Task: estimate the r2SCAN result for Ta₂WAl (Fm3̄m).
Answer: energy of formation -0.05 eV/atom

Task: estimate the GAM result for Ba₃Pb₂SnS₆ (C2).
Answer: energy of formation -1.13 eV/atom